Simulation summary

crystal & space group & case & measured & functional & result \\
\hline
orthorhombic Pt$_3$Ta & Pmmn, orthorhombic & - & - & r2SCAN & N(E) within ~0.4 eV of E$_F$ 0.498 states/eV per atom \\
beta-Si$_3$N$_4$ & - & Ag-on-Si substitution (Ag$_{\mathrm{Si}}$), substitution level 1/18 & undoped Si3N4 (amorphous): band gap 5.0 eV (298 K) & HSE06+SOC & calculated widest DOS gap near the Fermi level E$_F$ 3.977 eV; calculated E$_{LUMO}$ − E$_{HOMO}$ 0.941 eV; total magnetization of the cell 2.989 Bohr magnetons; largest local spin magnetic moment μ$_{spin}$ 0.683 Bohr magnetons; magnitude of the largest atomic orbital magnetic moment 0.072 Bohr magnetons \\
trigonal RaSb$_2$O$_6$ & P$\bar{3}$1m, trigonal & - & - & PET-MAD-S 1.6+D3(BJ) (machine-learned potential) & bulk modulus B 89 GPa \\
AlSCl & P21/m & neutral H interstitial, 48-atom cell, from the pure elements & - & rVV10 & formation energy E$_f$ 1.89 eV \\
tetragonal Al$_2$CuPt$_3$ & P4/mmm, tetragonal & (1 1 0) surface, film 8.0 angstroms in thickness & - & r2SCAN & N(E) within ~0.2 eV of E$_F$ 0.374 states/eV per atom \\
monoclinic Ga$_4$N$_3$As & Pm, monoclinic & neutral Ga antisite on the As site (Ga$_{\mathrm{As}}$), 32-atom supercell, referenced to the pure elements & - & PET-OMAD-S (machine-learned potential) & formation energy E$_f$ 0.51 eV \\
rock-salt SnTe & Fm$\bar{3}$m, cubic & I-on-Te substitution (I$_{\mathrm{Te}}$), substitution level 1/16 & - & HSE06 & calculated E$_{LUMO}$ − E$_{HOMO}$ 0.000 eV \\
hexagonal InTi$_3$N$_2$ & P6$_3$/mmc, hexagonal & neutral N vacancy (V$_{\mathrm{N}}$), 48 atoms/cell & - & r2SCAN & N(E) within ~0.4 eV of E$_F$ 0.513 states/eV per atom \\